DFT results

When trigonal Ru₆Cu₃Sb₈ in P-3m1 is calculated with r2SCAN meta-GGA, the density of states at the Fermi energy including spin-orbit interaction is 0.49 per eV per atom.
We ran r2SCAN meta-GGA on tetragonal TaNb₁₄Ga in P4/mmm and found that its density of states at the Fermi energy including spin-orbit interaction is 1.25 per eV per atom.